Calculated properties

KInO2 [P63/mmc], (11-20) surface, 6.6 Å film
functional: r²SCAN
calculated minimum direct band gap: 2.474 eV

Sr6CuAg5Zn6 [P-62m]
functional: GGA-PBEsol
formation enthalpy: -0.17 eV/atom

Ca3Ni8In [R3m]
functional: optB88-vdW
remark: doubtful: it includes the strain energy of another functional's geometry
formation enthalpy: -0.27 eV/atom

La2Ni4GeSb3 [P-4m2], Si atom occupying a Sb lattice site (SiSb) (4-fold site), 1 of 12 replaced
functional: r²SCAN
lattice parameter a: 4.376 angstrom
lattice parameter c: 9.987 angstrom
⟨d⟩ from the doped site to its 4 NNs: 2.329 angstrom
relative change in volume per atom: -1.454 %

BaVS2O8 [R-3], neutral O-site vacancy (v_O) (3-fold site), 36-atom supercell
functional: r2SCAN+D3(BJ)
calculated maximum gap around the Fermi energy: 2.011 eV
calculated gap between the highest occupied and lowest unoccupied levels: 2.011 eV

FeCoNi3 [R3m]
functional: GGA-PBEsol
bulk elastic modulus: 221 GPa

CaSe2O5 [C2/c], neutral Cu interstitial defect (Cu_i), 32-atom supercell
functional: mBEEF
M_tot per cell: 1 Bohr magnetons

Y2SnN [R-3m], (11-20) surface, 7.0 Å film
functional: r²SCAN
near-Fermi-level density of states (DOS, window half-width ≈ 0.2 eV): 0.479 states/eV per atom

Mg13Ag2 [P-1], Cd substituting for Ag, 1 in 6
functional: GGA-PBEsol
remark: doubtful: the k-mesh, or the interpolation on it, may be too coarse
ΔE_sub: 0.19 eV

ordered ReO3-type FeZrF6, neutral F-site vacancy (VF), 32-atom cell, μ_i = μ_i(pure element)
functional: r²SCAN
remark: doubtful: the run may have ended in a false, metastable or unconverged electronic or spin state
defect formation enthalpy ΔH_f: 5.21 eV

YGaGe [P3m1], (11-20) surface, 4.1-Å-thick slab
functional: r2SCAN+D3(BJ)-ATM
remark: doubtful: the cells may differ in a second way, such as a distortion that only some of them made, so their differences needn't come from the stated change
surface energy γ: 1.17 J m⁻²

Zr2N2O [I4/mmm], (100) surface, 8.0-Å-thick slab
functional: GGA-PBEsol
electron affinity (EA): 2.59 eV

YZn3 [Pnma], (001) surface, 5.0 Å film
functional: DFT-LDA
remark: doubtful: it includes the strain energy of another functional's geometry
surface energy γ: 1.45 J m⁻²

AlVO4 [F-43m], Cd atom occupying an Al lattice site (Cd_Al), 1 of 8 replaced
functional: HSE
calculated maximum gap around the Fermi energy: 4.567 eV
M_tot per cell: 1 Bohr magnetons
largest atomic spin magnetic moment: 0.115 Bohr magnetons

Ca2Zn7In [C222], Li substituting for Zn (site 3 of 5), 1 in 21
functional: HSE12s
near-Fermi-level density of states (DOS, window half-width ≈ 0.4 eV): 0.379 states/eV per atom

RbAu3Si [R3m], (11-20) surface, 6.8 Å film
functional: DFT-LDA
electron affinity (EA): 3.84 eV

Ga5Al3N4P4 [Pm], neutral P-site vacancy (VP) (site 4 of 4), 32-atom supercell
functional: GGA-PBEsol
calculated gap between the highest occupied and lowest unoccupied levels: 0.000 eV

BaBeAsH [P3m1]
functional: GGA-PBEsol
bulk elastic modulus: 59 GPa

TaNi5 [C2/m], (100) surface, 15.2-Å-thick slab
functional: HSE
near-Fermi-level density of states (DOS, window half-width ≈ 0.2 eV): 0.374 states/eV per atom

Cu2ZnGeS2Te2 [Fmm2], neutral Zn antisite on the Ge site (ZnGe), 32-atom supercell
functional: r²SCAN
average outward breathing displacement of the defect's nearest neighbours: 0.015 angstrom
maximum host-atom displacement Δr_max: 0.139 angstrom

NiV2F12 [P-1], atomically thin sheet, 1 monolayer
functional: r2SCAN+rVV10
remark: doubtful
effective mass of electrons: 7.13 m0

YCuSb2 [P4/nmm], (100) surface, 6.4-Å-thick slab
functional: rev-vdW-DF2
near-Fermi-level density of states (DOS, window half-width ≈ 0.2 eV): 0.549 states/eV per atom

CaIrAl4Si2 [P4/mmm], Ta atom occupying a Ca lattice site (TaCa), 1 of 4 replaced
functional: GGA-PBEsol
ΔE_sub: 3.99 eV

Hf6Sb2As [P-62m], (10-10) surface, 6.5-Å-thick slab
functional: GGA-PBEsol
surface energy γ: 1.53 J m⁻²

TaAu5 [P-62m], (10-10) surface, 8.5-Å-thick slab
functional: HSE
remark: doubtful: it includes the strain energy of another functional's geometry
surface energy γ: 1.39 J m⁻²

Nb2FePtSn2 [Fdd2], Tl atom occupying a Sn lattice site (TlSn), 1 of 8 replaced
functional: r2SCAN+rVV10
remark: doubtful: the moment doesn't fit the electron count, so bands are partly filled on this k-mesh
calculated gap between the highest occupied and lowest unoccupied levels: 0.000 eV

Hf3Ta4NbC8 [Cm]
functional: r²SCAN
near-Fermi-level density of states (DOS, window half-width ≈ 0.4 eV): 0.270 states/eV per atom

CsZn2BO3Cl2 [R32], neutral B self-interstitial (B_i), 36-atom supercell
functional: r2SCAN+rVV10
calculated maximum gap around the Fermi energy: 2.236 eV
calculated gap between the highest occupied and lowest unoccupied levels: 1.223 eV

KSnF3 [P21/m], Na atom occupying a K lattice site (NaK), 1 of 6 replaced
functional: CAM-B3LYP
remark: doubtful: it relaxed to a cell whose proportions differ from the given one's by over 8%
calculated maximum gap around the Fermi energy: 7.446 eV
calculated gap between the highest occupied and lowest unoccupied levels: 7.446 eV

Ga3AlPAs3 [Pc], Be atom occupying an Al lattice site (BeAl), 1 of 4 replaced
functional: MACE-MPA-0+D3(BJ) (machine-learned potential)
ΔE_sub: 0.89 eV

Rb2AgBr3Cl [Amm2], neutral Ag-site vacancy (VAg), 28-atom cell, μ_i = μ_i(pure element)
functional: PET-MAD-S 1.6 (machine-learned potential)
defect formation enthalpy ΔH_f: 2.19 eV

Pb2MgGeSe2S2 [C2]
functional: HSE
mass density: 6.300 g/cc
mean nearest-neighbour distance: 2.712 angstrom
lattice parameter a: 7.967 angstrom
lattice constant b: 16.64 angstrom
lattice parameter c: 7.054 angstrom
conventional-cell β: 124.2 deg